DFT results

Q: What does B3LYP give for orthorhombic ScSI (space group Pmmn, #59) (remark: it relaxed far from the starting structure)?
A: The lattice parameter along the a axis is 3.983 angstrom, the cell parameter along the b axis is 5.116 angstrom and the unit cell dimension c is 14.363 angstrom.

Q: What does r2SCAN meta-GGA give for rhombohedral S (space group R-3)?
A: The lattice parameter along the a axis is 10.912 angstrom and the unit cell dimension c is 4.440 angstrom.
Experimentally, it has a = 10.818, c = 4.28 Å (rhombohedral, S6 rings, 298 K, X-ray diffraction).